Simulation summary

When the reaction O-Ta(NtBu)(NEtMe)2* + H2O → O-Ta(NtBu)(NEtMe)(OH)* + HNEtMe (co-reactant's ligand exchange; following O-H* + Ta(NtBu)(NEtMe)3 → O-Ta(NtBu)(NEtMe)2* + HNEtMe; the grafted Ta is bonded to one O of the surface) on α-cristobalite SiO2(101) with a single-silanol density of 4.9 nm⁻² (computational cell spanning 1.63 nm^2) is calculated with r2SCAN+rVV10 (remark: this method missed its lab check on barriers; a higher saddle may lie on the way; a lower path may exist; the reference surface relaxed to a lower form), the barrier height ΔE‡ referenced to the adsorbed reactant state is 0.46 eV, the ΔE‡ relative to separated reactants is -0.28 eV and the reverse barrier from the adsorbed products is 0.50 eV.

When the reaction Ge-H* + Ti(NMe2)4 → Ge-Ti(NMe2)3* + HNMe2 (ligand exchange on a hydrogen-ended surface) on Ge(100)-(2×1), with one H on each dimer atom (1.28 nm² cell) is calculated with HSE06-D3(BJ)//r2SCAN+rVV10 (remark: not checked against measurements; a lower path may exist), the forward reaction barrier from the adsorbed state is 0.34 eV, the apparent activation energy (TS relative to the separated reactants) is -0.46 eV, the reverse barrier from the adsorbed products is 0.44 eV and the overall energy barrier including desorption (largest rise from any state to a later one) is 0.34 eV.